Calculated properties

GaAlF6 (R32) | DD-r2SCANH with spin-orbit coupling | DD-r2SCANH minimum direct gap minus fundamental gap: 0.00 eV
Nb3TeIBr3Cl3 (P3m1) | DD-r2SCANH with spin-orbit coupling | DD-r2SCANH minimum direct gap minus fundamental gap: 0.00 eV
zinc aluminate spinel (Fd-3m, No. 227) | DD-r2SCANH with spin-orbit coupling | DD-r2SCANH minimum direct gap minus fundamental gap: 0.00 eV
Zr3SiO8 (I-42m, No. 121) | DD-r2SCANH with spin-orbit coupling | DD-r2SCANH minimum direct gap minus fundamental gap: 0.19 eV